Within r2SCAN+rVV10, the band of the rock of NH2 bonded to Hf and N (mixed with the twist of NH2 bonded to Hf and N; one mode per cell) at the reacting site after the step N-HfCl3* + N2H4 → N-HfCl2(NHNH2)* + HCl (earlier: HfCl4 binds at N-H and loses Cl as HCl) on β-Si3N4(0001) with 6.0 NH2 and 6.0 NH per nm² (1.5 nm² cell) (remark: not checked against measurements; the product may have lower forms; less sure, as it couples to atoms that were held) is found to have an infrared band strength per cell for out-of-plane polarisation of 0.2 km/mol.
Within r2SCAN+rVV10, the band of the Si-O stretch of O bonded to three Mg and Si (mixed with the symmetric Mg-O stretch of O bonded to three Mg and Si; one mode per cell) at the reacting site after the step O-H* + SiMe3(NMe2) → O-SiMe3* + HNMe2 on MgO(111) covered with bridging OH at 13.1 per square nanometre (supercell cross-section 0.9 nm²) (remark: not checked against measurements; the product may have lower forms) is found to have an infrared band strength per cell for out-of-plane polarisation of 140 km/mol.
The band of the O-H stretch of OH bonded to Ga (one mode per cell) at the reacting site after the step Ga-O-H* + HfCl4 → Ga-O-HfCl3* + HCl (earlier: GaMe3 binds at O-H and loses Me as CH4, then H2O replaces the grafted group's Me with OH, releasing CH4 (twice)) on α-cristobalite SiO2(101) with 4.9 single silanols per nm² (1.6 nm² cell) was studied in DFT (PBEsol) (remark: not checked against measurements; another conformer than in r2SCAN+rVV10; the product may have lower forms; rough, from few k-points), where its IR band intensity per simulation cell (sum over both field directions parallel to the surface) equals 43 km/mol.
Within r2SCAN+rVV10, the band of the bend of GeH bonded to Ge and two Si (2 modes per cell) at the reacting site before the step O-H* + Hf(NMe2)4 → O-Hf(NMe2)3* + HNMe2 on Si$_{0.5}$Ge$_{0.5}$(100) decorated with OH on each dimer's Si atom and H on its Ge atom, zigzag along the row (supercell cross-section 1.2 nm²) (remark: not checked against measurements; one random arrangement of the alloy) is found to have an infrared band strength per cell for out-of-plane polarisation of 0.8 km/mol.
Within r2SCAN+rVV10, the band of the Hf-O stretch of O bonded to Hf and Mo (mixed with the antisymmetric Hf-N stretch of NH bonded to two Hf and Mo; the higher in wavenumber of 2 such; one mode per cell) at the reacting site after the step N-H* + MoO2Cl2 → N-MoO2Cl* + HCl on monoclinic HfO$_{2}$(001) after amination, bearing bridging NH$_{2}$ at 3.8 nm⁻² and bridging OH at 3.8 nm⁻² (supercell cross-section 1.1 nm²) (remark: not checked against measurements; the product may have lower forms; less sure, as it couples to atoms that were held) is found to have an infrared band strength per cell for out-of-plane polarisation of 0.0 km/mol.
The band of the rock of CH3 bonded to N (the 2nd highest in wavenumber of 3 such; one mode per cell) at the reacting site after the step SiMe3* → SiMe2* + Me* (earlier: SiMe3(NMe2) dissociates at its bond to NMe2) on bare (111)-oriented Al (supercell cross-section 1.1 nm²) was studied in r2SCAN+rVV10 (remark: not checked against measurements; the product may have lower forms), where its infrared band strength per cell for out-of-plane polarisation equals 0.6 km/mol.
Within rev-vdW-DF2, the band of the S-H stretch of weakly hydrogen-bonded SH bonded to Ge (one mode per cell) at the reacting site before the step S-H* + SiMe3(NMe2) → S-SiMe3* + HNMe2 on Ge(100)-(2×1) with coadsorbed SH and H (one pair per dimer, all SH along one edge of the dimer row) (supercell cross-section 1.3 nm²) (remark: not checked against measurements) is found to have an infrared band strength per cell for out-of-plane polarisation of 0.1 km/mol.
Within r2SCAN+rVV10, the band of the C-H stretch of CH bonded to two C and three Mo (the lower in wavenumber of 2 such; one mode per cell) at the reacting site after the step Pt(MeCp)Me3 → Pt(MeCp)Me2* + Me* on bare (110)-oriented Mo (supercell cross-section 1.1 nm²) (remark: not checked against measurements; other bonds also changed, which the equation doesn't show; the product may have lower forms) is found to have an infrared band strength per cell for out-of-plane polarisation of 0.1 km/mol.